Relaxed structures from a DFT study of interstitial O near the interface of amorphous Al2O3 on amorphous InGa3Zn2O8

They can include metastable forms and reference structures, such as a clean host or a free molecule. Learned potentials proposed many of the starting structures, and made any amorphous part.

A periodic cell (Al52Ga30In10O159Zn20), relaxed in r2SCAN:
271
Lattice="11 0 0 0 11 0 0 0 25.3497" pbc="T T T"
Ga 8.357 3.905 0.228
O 7.854 9.372 0.227
O 0.27 9.904 0.279
In 2.501 3.896 0.427
Zn 7.546 0.326 0.706
Zn 3.596 0.677 0.673
O 5.616 7.189 0.758
Ga 9.573 9.087 0.927
Ga 5.529 5.221 0.951
Ga 3.414 7.332 0.991
O 3.672 5.465 1.147
O 5.772 3.181 1.199
O 8.94 5.462 1.162
O 1.498 7.725 1.195
In 10.971 6.187 1.255
O 8.965 2.821 1.613
O 2.976 2.285 1.669
Zn 10.91 2.866 1.69
O 3.276 10.103 1.716
O 0.348 0.985 1.756
Zn 1.426 9.71 1.896
O 8.968 10.554 2.133
O 6.252 0.344 2.172
O 0.776 4.455 2.323
O 9.854 7.799 2.333
Ga 6.021 2.089 2.615
O 5.998 5.483 2.787
Zn 8.296 6.399 2.775
O 3.91 7.815 2.758
O 7.249 7.989 3.108
Ga 10.274 0.38 3.151
Zn 8.67 3.682 3.274
Ga 5.607 7.269 3.275
Ga 2.808 2.002 3.449
Ga 3.835 9.853 3.434
In 7.266 10.005 3.455
O 0.363 9.834 3.598
O 7.265 2.447 3.931
O 4.63 2.529 3.86
Zn 4.762 4.571 3.907
O 0.92 6.704 3.871
Ga 10.701 8.075 3.965
O 2.855 0.335 4.124
Ga 1.251 4.793 4.078
O 9.998 1.849 4.28
O 8.702 5.237 4.315
Zn 2.778 7.116 4.282
O 5.399 9.757 4.387
O 1.743 2.931 4.579
O 3.087 5.198 4.665
O 8.629 10.68 4.921
O 2.92 8.892 5.008
O 5.135 7.192 5.11
Zn 1.592 10.342 5.121
Ga 8.294 1.527 5.203
Ga 5.457 2.44 5.564
O 5.87 4.245 5.62
O 10.064 8.028 5.664
O 0.513 4.684 5.825
Zn 10.682 2.9 5.868
Ga 4.588 8.806 5.938
O 6.633 1.143 6.109
In 7.779 4.975 6.223
Zn 4.766 5.867 6.4
O 8.739 2.868 6.487
In 2.433 3.831 6.53
Zn 10.734 6.305 6.582
O 4.031 2.393 6.748
In 9.103 9.594 6.679
O 0.565 10.293 6.698
O 4.505 10.392 6.968
O 7.098 9.161 7.238
Ga 6.275 10.787 7.341
O 0.946 2.444 7.429
O 9.163 5.77 7.468
O 1.29 7.031 7.514
O 6.296 6.005 7.611
O 3.627 5.064 7.74
O 4.195 7.978 7.721
Zn 1.513 0.59 7.753
Ga 0.841 8.738 7.754
O 8.902 0.303 8.065
Ga 4.446 1.857 8.459
In 8.024 2.199 8.48
O 10.092 8.938 8.524
Ga 3.821 9.699 8.629
O 6.098 1.051 8.713
Zn 2.877 6.682 8.696
In 6.2 7.769 8.777
O 3.133 0.678 8.876
Ga 5.44 4.795 8.907
O 2.011 9.449 8.934
O 7.134 3.998 8.992
Ga 0.378 2.712 9.207
Zn 8.819 5.112 9.232
O 9.678 3.232 9.525
O 4.519 3.251 9.65
O 5.376 9.544 9.647
O 0.254 0.825 9.687
Ga 9.72 10.68 9.655
O 1.643 3.914 9.812
O 4.9 6.26 9.938
O 7.858 7.249 9.954
Ga 9.597 7.817 9.954
O 10.228 6.158 10.263
Zn 1.916 0.011 10.37
Zn 6.115 0.032 10.615
O 7.872 1.536 10.634
O 2.272 6.898 10.69
O 8.172 0.088 10.787
Ga 3.106 3.304 10.818
O 10.063 9.316 11.007
In 0.859 5.379 11.222
O 2.999 9.809 11.356
O 2.444 1.721 11.501
In 9.238 2.719 11.713
Zn 7.765 6.332 11.74
Ga 4.35 6.398 11.712
O 3.512 4.658 12.027
Ga 2.201 8.315 11.951
O 5.272 0.998 12.073
O 0.083 3.565 12.093
O 8.231 4.528 12.16
O 6.018 6.964 12.363
Zn 3.639 0.172 12.583
O 10.275 1.099 12.79
Ga 1.059 1.556 12.774
Ga 9.88 9.084 12.853
O 3.486 7.475 13.021
O 8.482 7.858 12.951
O 0.669 8.336 13.061
O 0.726 5.665 13.325
Ga 6.207 1.865 13.362
O 1.923 0.052 13.508
Ga 6.718 8.264 13.518
O 8.041 2.144 13.649
O 5.997 3.681 13.63
Zn 4.125 4.146 13.756
Al 7.836 4.105 13.835
O 6.555 10.053 13.772
Al 0.21 4.088 13.891
O 1.401 2.777 14.048
Al 0.752 7.073 14.325
O 9.727 10.036 14.422
Ga 9.445 0.957 14.56
O 9.562 4.047 14.589
O 7.507 5.618 14.791
Al 3.77 7.518 14.838
O 4.222 5.711 15.017
O 5.54 1.382 15.098
O 5.784 7.627 15.089
O 3.394 9.324 15.103
Al 2.017 10.48 15.143
O 2.129 6.836 15.339
O 10.355 7.295 15.34
Al 6.489 10.862 15.306
O 3.333 3.439 15.517
Al 5.894 5.803 15.625
Al 8.793 6.506 15.725
Al 1.529 2.514 15.819
O 8.09 0.372 15.908
O 10.572 1.916 15.874
O 0.868 4.311 15.852
Al 2.579 5.14 15.867
Al 9.972 9.017 15.934
O 2.341 0.952 16.052
O 8.296 8.232 16.087
O 0.7 9.671 16.051
Al 4.838 2.703 16.156
Al 9.856 3.573 16.373
O 5.867 4.135 16.472
O 5.774 9.826 16.517
Al 6.624 8.233 16.733
Al 4.108 9.382 16.742
O 9.047 5.196 16.929
O 8.164 2.882 16.953
O 4.126 7.666 17.024
O 6.741 6.389 17.176
Al 7.381 4.432 17.362
Al 8.055 1.218 17.468
O 2.668 5.306 17.616
O 4.403 1.955 17.657
O 2.962 10.207 17.672
O 1.64 2.587 17.765
Al 1.205 9.638 17.781
Al 2.774 1.039 17.916
Al 2.946 6.987 18.144
O 10.277 9.136 18.125
O 10.417 3.49 18.187
O 1.488 7.971 18.235
O 6.629 0.635 18.332
Al 1.288 4.352 18.351
O 9.452 0.833 18.486
Al 0.016 1.822 18.529
O 6.936 8.561 18.46
O 0.99 0.236 18.583
O 0.217 5.748 18.593
Al 9.557 5.077 18.948
Al 7.339 6.857 18.925
Al 10.841 7.457 18.954
O 7.601 4.793 19.083
O 9.085 6.883 19.08
Al 5.229 1.579 19.21
Al 6.47 10.085 19.377
Al 9.542 10.265 19.352
O 3.489 0.963 19.672
O 4.821 9.372 19.661
O 3.548 6.814 19.777
O 6.05 2.933 20.13
O 1.975 4.258 20.076
O 6.052 6.461 20.088
O 0.561 1.92 20.246
O 8.047 10.088 20.234
Al 1.075 0.172 20.477
Al 6.237 4.721 20.521
O 5.805 0.484 20.625
Al 4.995 7.847 20.64
O 2.194 9.762 20.594
O 9.873 4.715 20.674
O 0.272 7.518 20.678
Al 3.872 10.496 20.674
Al 3.028 5.512 20.824
O 10.528 10.346 20.778
Al 1.391 3.046 21.253
O 4.458 4.623 21.396
Al 6.654 1.839 21.482
Al 0.125 5.847 21.534
Al 1.815 8.166 21.534
O 6.333 8.584 21.639
O 1.882 6.261 21.931
O 3.676 8.2 21.89
Al 7.693 9.575 21.898
O 8.335 2.354 21.975
O 7.271 4.893 22.032
Al 8.959 4.225 22.146
O 1.096 0.423 22.276
O 2.772 2.461 22.257
O 0.491 3.989 22.402
O 4.003 10.938 22.485
Al 10.713 10.191 22.593
Al 4.212 3.411 22.667
O 9.185 9.065 22.723
O 5.705 2.477 22.846
O 9.86 6.046 22.768
O 7.189 0.101 22.86
Al 2.57 0.834 23.047
O 0.902 8.844 23.04
Al 6.65 5.772 23.449
Al 8.521 1.362 23.463
O 5.073 6.392 23.468
Al 4.283 7.914 23.489
Al 5.46 10.8 23.53
Al 9.317 7.482 23.554
O 10.026 0.486 23.878
O 9.315 3.782 23.946
Al 0.08 3.982 24.077
O 7.65 7.115 24.053
O 5.444 9.145 24.165
O 4.096 3.496 24.428
O 2.947 8.018 24.637
O 2.149 0.563 24.701
Al 5.754 2.602 24.766
O 6.689 4.58 24.829
Al 1.119 8.395 24.783
O 5.169 0.871 24.898
O 7.58 1.922 24.869
O 0.961 5.179 25.005
O 10.332 7.708 24.995
O 0.552 2.607 25.088
Al 6.642 8.194 25.079
Al 0.439 0.76 25.231

A periodic cell (Al52Ga30In10O159Zn20, charge -1, net moment 1 μB), relaxed in r2SCAN:
271
Lattice="11 0 0 0 11 0 0 0 25.3497" pbc="T T T"
Ga 8.361 3.886 0.208
O 7.837 9.383 0.22
O 0.269 9.889 0.255
In 2.501 3.888 0.443
Zn 7.503 0.341 0.742
Zn 3.591 0.697 0.711
O 5.583 7.178 0.694
Ga 9.56 9.095 0.914
Ga 5.532 5.218 0.958
Ga 3.44 7.329 0.986
O 8.927 5.453 1.144
O 5.771 3.177 1.235
O 3.672 5.455 1.153
O 1.504 7.716 1.187
In 10.966 6.185 1.265
O 9.031 2.812 1.56
O 0.36 0.964 1.715
O 2.994 2.302 1.727
Zn 10.964 2.848 1.667
O 3.296 10.088 1.714
Zn 1.442 9.701 1.867
O 8.956 10.556 2.132
O 6.237 0.377 2.233
O 0.775 4.449 2.318
O 9.832 7.804 2.313
Ga 6.006 2.127 2.713
Zn 8.257 6.409 2.731
O 6.01 5.518 2.773
O 3.928 7.801 2.759
Ga 10.285 0.384 3.113
O 7.233 8.011 3.084
Zn 8.746 3.711 3.206
Ga 5.608 7.278 3.346
Ga 3.851 9.859 3.44
Ga 2.878 2.037 3.529
In 7.263 10.02 3.494
O 0.357 9.827 3.556
O 0.891 6.707 3.83
O 7.373 2.503 3.869
Zn 4.737 4.583 3.865
Ga 10.674 8.075 3.947
O 4.666 2.565 3.998
O 2.871 0.337 4.118
Ga 1.229 4.798 4.077
O 10.036 1.82 4.26
O 8.767 5.269 4.257
Zn 2.753 7.111 4.26
O 5.398 9.728 4.417
O 1.725 2.936 4.607
O 3.058 5.21 4.623
O 2.921 8.875 4.976
O 8.622 10.679 4.961
Zn 1.562 10.305 5.053
Ga 8.294 1.539 5.157
O 5.159 7.191 5.164
O 5.902 4.393 5.479
O 10.116 8.106 5.669
Zn 10.761 2.838 5.845
O 0.493 4.722 5.825
Ga 5.464 2.638 5.885
O 6.589 1.156 6.02
Ga 4.548 8.796 5.969
In 7.863 4.932 6.148
O 8.78 2.861 6.443
Zn 4.897 5.871 6.475
In 2.399 3.942 6.558
Zn 10.822 6.405 6.619
In 9.085 9.584 6.745
O 3.837 2.291 6.806
O 0.953 10.498 6.795
O 4.433 10.412 6.982
O 7.062 9.167 7.202
Ga 6.231 10.791 7.218
Zn 2.27 0.864 7.308
O 0.997 2.454 7.416
O 9.229 5.749 7.42
O 1.399 7.159 7.461
O 3.663 5.084 7.722
O 6.447 5.932 7.729
O 4.304 8.005 7.732
O 6.151 3.223 7.83
Ga 0.992 8.898 7.777
O 8.968 0.295 8.054
In 7.949 2.156 8.379
Ga 4.689 2.006 8.55
O 10.224 8.945 8.461
Zn 2.957 6.749 8.688
O 6.178 0.858 8.754
In 6.217 7.78 8.815
Ga 3.932 9.774 8.757
O 3.337 0.75 8.975
Ga 5.506 4.743 8.97
O 2.16 9.396 9.057
Ga 0.343 2.667 9.156
Zn 9.044 5.164 9.202
O 9.569 3.193 9.398
O 1.594 3.919 9.775
O 5.43 9.505 9.811
Ga 9.629 10.964 9.787
O 0.215 0.955 9.921
O 4.563 3.293 9.86
O 7.244 4.78 9.875
O 4.785 6.293 9.874
Ga 9.616 7.979 9.921
O 7.871 7.542 10.013
Zn 1.912 0.065 10.239
O 10.272 6.31 10.241
Zn 6.301 0.073 10.617
O 8.192 0.987 10.554
O 2.28 6.943 10.723
Ga 3.038 3.33 10.836
O 9.876 9.517 11.012
In 0.866 5.419 11.171
O 2.94 9.898 11.388
Zn 7.618 6.215 11.511
O 2.441 1.767 11.577
In 9.12 2.563 11.619
Ga 4.247 6.438 11.656
O 10.948 3.556 11.927
O 5.325 1 12.042
O 3.376 4.718 12.045
Ga 2.182 8.387 11.954
O 8.253 4.46 12.155
O 5.964 6.887 12.325
Zn 3.636 0.248 12.532
Ga 1.04 1.542 12.8
Ga 9.797 9.067 12.846
O 10.25 1.124 12.855
O 8.46 7.794 12.936
O 3.459 7.522 13.024
O 0.6 8.323 13.007
O 0.621 5.635 13.282
Ga 6.155 1.877 13.377
O 1.923 0.086 13.543
Ga 6.697 8.193 13.459
O 7.992 2.131 13.626
O 5.954 3.693 13.62
Al 0.019 4.048 13.645
Zn 4.088 4.191 13.725
O 6.562 9.997 13.744
Al 7.801 4.08 13.826
O 1.24 2.855 14.063
Al 0.707 7.048 14.27
O 9.7 10.017 14.427
Ga 9.428 0.943 14.587
O 9.534 4.035 14.591
O 7.482 5.591 14.785
Al 3.736 7.513 14.831
O 4.193 5.709 15.024
O 5.499 1.355 15.088
O 5.769 7.606 15.067
O 3.359 9.315 15.113
Al 1.999 10.484 15.161
O 2.082 6.795 15.288
O 10.336 7.276 15.32
Al 6.47 10.829 15.265
O 3.286 3.429 15.479
Al 5.869 5.788 15.613
Al 8.774 6.486 15.701
Al 1.453 2.516 15.832
O 8.055 0.367 15.893
O 10.54 1.9 15.904
Al 2.555 5.128 15.88
Al 9.957 8.99 15.923
O 2.304 0.968 16.055
Al 4.789 2.691 16.142
O 0.863 4.278 16.143
O 8.284 8.206 16.09
O 0.675 9.665 16.057
Al 9.862 3.576 16.39
O 5.836 4.114 16.456
O 5.756 9.811 16.493
Al 6.602 8.215 16.712
Al 4.089 9.381 16.739
O 8.139 2.868 16.937
O 9.022 5.186 16.919
O 4.105 7.666 17.013
O 6.708 6.37 17.168
Al 7.356 4.415 17.346
Al 8.031 1.207 17.461
O 2.706 5.314 17.624
O 4.376 1.95 17.653
O 2.935 10.208 17.662
O 1.608 2.532 17.817
Al 1.18 9.623 17.788
Al 2.746 1.036 17.925
O 10.259 9.11 18.133
O 10.357 3.461 18.221
Al 1.241 4.351 18.22
Al 2.946 6.987 18.151
O 1.477 7.957 18.235
O 6.605 0.617 18.324
O 6.91 8.545 18.444
O 9.423 0.812 18.486
O 0.951 0.203 18.611
Al 10.99 1.809 18.56
O 0.182 5.74 18.568
Al 7.315 6.841 18.913
Al 9.534 5.056 18.953
Al 10.819 7.437 18.951
O 7.574 4.774 19.071
O 9.057 6.864 19.091
Al 5.211 1.561 19.204
Al 6.455 10.068 19.371
Al 9.531 10.247 19.354
O 3.48 0.942 19.673
O 4.805 9.357 19.658
O 3.539 6.818 19.786
O 1.937 4.26 20.029
O 6.037 2.913 20.128
O 6.035 6.444 20.082
O 8.031 10.065 20.228
O 0.53 1.892 20.281
Al 1.053 0.149 20.496
Al 6.218 4.703 20.513
O 5.796 0.465 20.622
Al 4.981 7.831 20.643
O 2.178 9.745 20.595
O 9.853 4.7 20.679
O 0.261 7.494 20.673
Al 3.858 10.475 20.68
Al 3.005 5.486 20.79
O 10.504 10.326 20.793
Al 1.387 3.055 21.218
O 4.434 4.595 21.374
Al 6.635 1.821 21.483
Al 0.122 5.823 21.532
Al 1.807 8.144 21.529
O 6.325 8.565 21.631
O 1.884 6.25 21.918
O 3.667 8.214 21.889
Al 7.678 9.562 21.896
O 8.316 2.338 21.975
O 7.254 4.876 22.027
Al 8.937 4.205 22.139
O 2.754 2.451 22.244
O 1.089 0.381 22.298
O 0.508 4.001 22.388
O 3.997 10.94 22.488
Al 10.697 10.164 22.604
Al 4.196 3.398 22.665
O 9.166 9.05 22.73
O 5.686 2.458 22.85
O 9.858 6.033 22.77
O 7.176 0.092 22.86
Al 2.562 0.831 23.049
O 0.885 8.808 23.035
Al 6.635 5.76 23.444
O 5.059 6.374 23.413
Al 8.506 1.349 23.466
Al 4.279 7.901 23.481
Al 5.448 10.805 23.539
Al 9.309 7.464 23.555
O 10.013 0.476 23.877
O 9.322 3.76 23.927
O 7.638 7.103 24.049
Al 0.088 3.981 24.062
O 5.438 9.141 24.149
O 4.083 3.478 24.431
O 2.944 8 24.629
O 2.166 0.558 24.71
Al 5.744 2.6 24.789
O 6.676 4.561 24.823
Al 1.115 8.368 24.778
O 5.171 0.862 24.923
O 7.568 1.92 24.871
O 0.954 5.174 25.011
O 10.319 7.696 24.997
O 0.582 2.599 25.054
Al 6.636 8.198 25.067
Al 0.443 0.748 25.206

A periodic cell (Al52Ga30In10O159Zn20, charge +1, net moment 1 μB), relaxed in r2SCAN:
271
Lattice="11 0 0 0 11 0 0 0 25.3497" pbc="T T T"
Ga 8.365 3.885 0.216
O 7.867 9.368 0.212
O 0.277 9.885 0.264
In 2.492 3.888 0.452
Zn 7.581 0.329 0.736
Zn 3.586 0.674 0.694
O 5.583 7.168 0.715
Ga 9.577 9.066 0.934
Ga 5.529 5.213 0.965
Ga 3.421 7.316 1.013
O 5.764 3.177 1.208
O 3.671 5.445 1.177
O 8.94 5.437 1.162
O 1.5 7.708 1.2
In 10.973 6.165 1.272
O 8.968 2.796 1.594
O 0.362 0.964 1.722
O 2.977 2.28 1.691
Zn 10.913 2.84 1.699
O 3.298 10.077 1.709
Zn 1.447 9.689 1.886
O 8.975 10.527 2.129
O 6.272 0.34 2.183
O 0.789 4.429 2.326
O 9.847 7.769 2.33
Ga 6.024 2.082 2.624
O 6.01 5.502 2.791
Zn 8.286 6.377 2.797
O 3.917 7.804 2.779
Ga 10.306 0.34 3.116
O 7.238 7.989 3.079
Zn 8.684 3.675 3.255
Ga 5.607 7.274 3.334
Ga 3.838 9.844 3.441
Ga 2.822 2.003 3.475
In 7.271 9.995 3.483
O 0.376 9.801 3.575
O 0.944 6.694 3.846
O 7.279 2.445 3.934
O 4.645 2.531 3.88
Zn 4.757 4.572 3.878
Ga 10.706 8.048 3.956
O 2.84 0.323 4.105
Ga 1.263 4.799 4.085
O 10.04 1.82 4.198
O 8.722 5.21 4.325
Zn 2.788 7.117 4.332
O 5.398 9.776 4.408
O 1.74 2.921 4.606
O 3.1 5.188 4.67
O 8.646 10.654 4.938
O 2.919 8.905 5.021
Zn 1.577 10.344 5.116
Ga 8.358 1.505 5.152
O 5.12 7.234 5.153
Ga 5.519 2.494 5.573
O 5.916 4.308 5.566
O 10.035 7.975 5.631
Zn 10.809 2.838 5.793
O 0.545 4.694 5.842
Ga 4.566 8.856 5.982
O 6.703 1.203 6.141
In 7.832 4.903 6.265
O 8.901 2.787 6.431
Zn 4.851 5.86 6.397
In 2.461 3.871 6.555
Zn 10.759 6.322 6.602
In 9.14 9.544 6.704
O 0.548 10.305 6.681
O 4.094 2.473 6.763
O 4.498 10.482 6.971
O 7.092 9.202 7.221
Ga 6.271 10.824 7.316
O 1.369 7.068 7.448
O 1.003 2.434 7.456
O 9.201 5.723 7.508
O 3.644 5.141 7.747
O 6.28 6.085 7.712
Zn 1.579 0.57 7.762
O 4.195 8.105 7.784
Ga 0.876 8.755 7.757
O 9.01 0.175 8.122
O 6.883 3.687 8.16
In 8.157 2.053 8.366
Ga 4.54 1.969 8.475
O 10.145 8.765 8.453
O 6.167 1.093 8.719
Zn 2.892 6.78 8.71
Ga 3.868 9.839 8.688
In 6.185 7.883 8.801
O 3.217 0.802 8.938
Ga 5.304 4.958 8.944
O 2.015 9.651 8.851
Ga 0.37 2.759 9.201
Zn 8.891 5.159 9.283
O 9.613 3.219 9.466
O 7.091 4.295 9.54
O 4.524 3.357 9.68
O 5.444 9.685 9.693
O 0.269 0.943 9.807
O 1.617 3.991 9.8
Ga 9.522 7.93 9.938
Ga 9.658 10.946 9.863
O 4.735 6.424 9.977
O 7.78 7.436 10.043
Zn 1.948 0.13 10.381
O 10.052 6.256 10.448
Zn 6.303 0.217 10.568
O 8.227 0.996 10.559
O 2.031 7.034 10.599
Ga 3.087 3.385 10.813
O 9.876 9.481 11.015
In 0.792 5.449 11.167
O 2.984 9.85 11.325
O 2.473 1.819 11.567
In 9.111 2.607 11.633
Zn 7.871 6.333 11.727
Ga 4.44 6.419 11.79
Ga 2.186 8.346 11.907
O 5.327 1.039 12.046
O 10.974 3.553 11.95
O 3.495 4.733 12.035
O 8.232 4.482 12.165
O 6.096 6.891 12.431
Zn 3.681 0.2 12.529
O 10.285 1.127 12.835
Ga 1.068 1.601 12.805
Ga 9.872 9.111 12.865
O 3.486 7.51 12.986
O 8.527 7.84 12.997
O 0.651 8.362 13.042
O 0.627 5.662 13.291
Ga 6.177 1.888 13.392
O 1.958 0.109 13.498
Ga 6.759 8.249 13.537
O 8.021 2.143 13.625
O 5.974 3.699 13.665
Al 0.033 4.074 13.661
Zn 4.096 4.167 13.748
Al 7.817 4.101 13.837
O 6.587 10.045 13.768
O 1.264 2.892 14.082
Al 0.724 7.07 14.288
O 9.724 10.049 14.441
Ga 9.449 0.968 14.583
O 9.553 4.057 14.612
O 7.51 5.609 14.81
Al 3.756 7.525 14.823
O 4.22 5.726 15.013
O 5.523 1.373 15.102
O 5.792 7.632 15.093
O 3.385 9.335 15.077
Al 2.013 10.497 15.122
O 2.11 6.808 15.287
Al 6.498 10.862 15.297
O 10.366 7.294 15.355
O 3.305 3.446 15.492
Al 5.89 5.808 15.623
Al 8.801 6.502 15.72
Al 1.463 2.524 15.843
O 8.085 0.393 15.909
O 10.558 1.919 15.908
Al 2.582 5.143 15.884
Al 9.973 9.015 15.935
O 2.316 0.97 16.035
O 0.705 9.672 16.043
Al 4.819 2.717 16.142
O 8.298 8.225 16.088
O 0.883 4.298 16.176
Al 9.876 3.592 16.4
O 5.851 4.142 16.478
O 5.782 9.832 16.515
Al 6.625 8.233 16.732
Al 4.11 9.406 16.708
O 8.16 2.896 16.952
O 9.056 5.214 16.953
O 4.111 7.692 16.987
O 6.733 6.389 17.188
Al 7.375 4.444 17.356
Al 8.054 1.233 17.473
O 4.392 1.961 17.639
O 2.714 5.337 17.631
O 2.961 10.215 17.654
O 1.62 2.525 17.812
Al 1.213 9.64 17.765
Al 2.769 1.044 17.907
Al 2.965 7.017 18.128
O 10.256 9.108 18.105
O 10.382 3.471 18.235
Al 1.252 4.344 18.201
O 1.478 7.968 18.242
O 6.627 0.64 18.336
O 9.443 0.82 18.496
O 6.951 8.559 18.461
O 0.965 0.196 18.612
Al 0.009 1.808 18.561
O 0.207 5.735 18.658
Al 7.334 6.852 18.934
Al 10.82 7.443 18.88
Al 9.539 5.035 18.987
O 7.597 4.791 19.087
O 9.09 6.873 19.147
Al 5.221 1.586 19.186
Al 9.538 10.249 19.348
Al 6.473 10.082 19.369
O 3.486 0.971 19.656
O 4.83 9.363 19.671
O 3.572 6.841 19.753
O 1.954 4.228 20.003
O 6.036 2.926 20.128
O 6.047 6.451 20.091
O 8.044 10.094 20.246
O 0.529 1.882 20.289
Al 1.074 0.141 20.487
Al 6.211 4.712 20.516
O 5.771 0.474 20.616
O 2.238 9.767 20.605
O 9.824 4.635 20.719
Al 3.023 5.475 20.679
O 0.271 7.503 20.687
Al 4.999 7.84 20.654
Al 3.922 10.537 20.67
O 10.554 10.24 20.769
Al 1.419 3.035 21.212
O 4.406 4.61 21.363
Al 6.609 1.819 21.486
Al 0.064 5.712 21.573
Al 1.885 8.255 21.584
O 6.336 8.557 21.648
O 1.801 6.33 21.715
O 3.685 8.16 21.924
Al 7.683 9.557 21.906
O 8.298 2.306 21.973
O 7.229 4.865 22.034
Al 8.854 4.116 22.141
O 2.773 2.431 22.234
O 1.09 0.378 22.285
O 0.607 4.053 22.395
O 4.006 10.922 22.491
Al 10.702 10.17 22.612
Al 4.188 3.413 22.669
O 9.181 9.047 22.723
O 5.683 2.481 22.845
O 9.864 6.066 22.78
O 7.162 0.078 22.862
Al 2.568 0.818 23.047
O 0.907 8.818 23.042
O 5.051 6.336 23.436
Al 8.49 1.311 23.468
Al 6.638 5.755 23.463
Al 4.301 7.874 23.524
Al 9.301 7.475 23.58
Al 5.444 10.781 23.561
O 10.011 0.463 23.865
O 9.326 3.763 23.904
Al 0.092 3.977 24.063
O 7.633 7.101 24.061
O 5.443 9.123 24.177
O 4.074 3.493 24.429
O 2.938 7.971 24.636
O 2.156 0.553 24.7
Al 5.737 2.599 24.774
O 6.691 4.557 24.829
Al 1.117 8.368 24.801
O 5.153 0.87 24.906
O 7.572 1.91 24.863
O 0.961 5.176 25
O 10.332 7.693 25.004
O 0.549 2.596 25.063
Al 6.647 8.191 25.102
Al 0.446 0.746 25.222
